compound  symmetry  system  theory  result
ScRhCoIn  F-43m  Ag substituting for In, 1 in 8  r²SCAN+SOC  electronic density of states near the Fermi level (within about 0.4 eV) 0.416 states/eV per atom
δ3-molybdenum mononitride  -  Li_Mo (site 1 of 2), on 1 of 16 sublattice sites  r2SCAN meta-GGA  electronic density of states near the Fermi level (within about 0.4 eV) 0.398 states/eV per atom
Ge8Si3Sn3  P1  -  HSE06 hybrid DFT  electronic density of states near the Fermi level (within about 0.4 eV) 0.027 states/eV per atom
ScCoAl5  P4/mmm  -  HSE06 hybrid DFT  electronic density of states near the Fermi level (within about 0.4 eV) 0.255 states/eV per atom
BaAu2GaAl  Cmme  Cd substituting for Au (4-fold site), 1 in 12  HSEsol  electronic density of states near the Fermi level (within about 0.4 eV) 0.439 states/eV per atom
CrGeNi  Cmcm  -  HSE06 hybrid DFT  electronic density of states near the Fermi level (within about 0.4 eV) 0.302 states/eV per atom; largest atomic spin magnetic moment 3.367 μB
Al4AuCa2Pd3  P-4m2  -  r2SCAN meta-GGA  electronic density of states near the Fermi level (within about 0.4 eV) 0.465 states/eV per atom
NiRuSi2Sr  I-4m2  -  DFT (PBEsol)  electronic density of states near the Fermi level (within about 0.4 eV) 0.449 states/eV per atom